Calculations on the open ledge with line direction [11-2] on the (111)-oriented surface of aluminium (Fm-3m) (vicinal (132), 5.7 Å terraces, step height 1 ML, no reconstruction, Al site with CN = 8 for r_cut = 3.41 Å) with PBEsol yield a z − z_bulk (z along the outward normal of the vicinal surface) of -0.03 Å and a mean bond strain with respect to the bulk crystal of -0.7 %.

With rev-vdW-DF2 on r2SCAN+rVV10 geometries, we obtain for one H2 molecule in ZrO2 with an amorphous structure (closest guest–host pair H···O at 1.90 Å, in one cell's bottleneck, bounded by a ring of 4 Zr plus 4 O and centred 0.64 Å from the nearest atom of the glass without the guest) (remark: not checked against measurements; a learned potential made the glass; bonds of the glass change; for the intact gas, which may also react with the glass) a permeation barrier (highest point on the lowest-barrier path through the glass, relative to the free gas) of 1.80 eV and a diffusion activation energy E_D (maximum along the most favourable pathway through the glass, measured from the most stable site) of 1.49 eV.